First-principles data

Co4PtNi3 [C2/m], -2.25% biaxial strain in the (100) plane, other dimensions held by MACE-MPA-0 (machine-learned potential) => energy difference ΔE with respect to the unstrained lattice 21.65 meV/atom, average of the two in-plane principal stresses (tension taken as positive) -14.17 GPa